First-principles data

Within hybrid DFT (HSE06), Al2Cu4Ni [R3m] is found to have a D(E) averaged from about 0.2 eV below to about 0.2 eV above EF of 0.234 states/eV per atom.
Within rev-vdW-DF2, the (010) surface of Sc2TiRu3Si3 [Amm2] (17.4 Å film) is found to have a D(E) averaged from about 0.2 eV below to about 0.2 eV above EF of 0.550 states/eV per atom.